DFT results

Within r2SCAN+rVV10, the etch step (*Ge)(*Si)(*SiCl)SiCl + Cl(g) → (*Ge)(*SiCl)SiCl2 + *Si• (Cl• breaking the Si-Si back bond; Ge in place of one of the site's Si neighbours) on (2×1)-reconstructed Si(100) carrying one Cl on every dimer atom (periodic surface cell, 1.18 nm² in area) is found to have a length of the new Si-Cl bond in the product of 2.08 Å.